Simulation summary

r2SCAN run on TiH2Se4 [P21], element: Se finished: average screening contribution to the Se 3d5/2 shift = 0.60 eV